First-principles data

Task: estimate the r²SCAN result for rhombohedral GeSb2SeTe3 (space group R3m, No. 160).
Answer: directional harmonic mean hole mass ⟨1/mh*⟩⁻¹ 0.089 m_e